tetragonal BaNb7O9 in P4/mmm, substitutional cadmium on the niobium site (site 3 of 3), dopant: Cd, 14.3% / vdW-DF2 / density of states within about 0.4 eV of the Fermi level: 0.373 states/eV per atom
MoTlOCl4, substitutional nitrogen on the oxygen site in a sheet, 1-in-4 replacement / HSE06 hybrid DFT / electron affinity: 5.7 eV
6R-tantalum disulfide in R3m, substitutional hafnium on the tantalum site (site 1 of 2), 1-in-8 replacement / rVV10 (remark: doubtful: the cells may differ in a second way, such as a distortion that only some of them made, so their differences needn't come from the stated change) / density of states within about 0.4 eV of the Fermi level: 0.486 states/eV per atom
orthorhombic MgPtPd4 in Cmmm / MACE-MPA-0 (machine-learned potential) / formation energy: -0.4 eV per atom